{"formula": "amorphous W56N34B10", "xc": "r²SCAN", "remark": "a learned potential made the glass", "ρKG(300 K) [μΩ cm]": 246}
{"formula": "a-W60Ir40", "xc": "r²SCAN", "remark": "a learned potential made the glass", "ρKG(300 K) [μΩ cm]": 158}
{"formula": "amorphous Ni55Ir18P18Ta9", "xc": "r²SCAN", "remark": "a learned potential made the glass", "ρKG(300 K) [μΩ cm]": 164}
{"formula": "amorphous Ti65P18Al17", "xc": "r²SCAN", "remark": "a learned potential made the glass", "ρKG(300 K) [μΩ cm]": 210}
{"formula": "a-W64Ta24Cu12 (at.%)", "xc": "r²SCAN", "remark": "a learned potential made the glass", "ρKG(300 K) [μΩ cm]": 148}
{"formula": "a-W75Zr25", "xc": "r²SCAN", "remark": "a learned potential made the glass; some cells are partly ordered", "ρKG(300 K) [μΩ cm]": 144}
{"formula": "a-Zr77Ni9Ta6P8 (at.%)", "xc": "r²SCAN", "remark": "a learned potential made the glass", "ρKG(300 K) [μΩ cm]": 162}
{"formula": "a-Ca70La30", "xc": "r²SCAN", "remark": "a learned potential made the glass; some cells are partly ordered", "ρKG(300 K) [μΩ cm]": 166}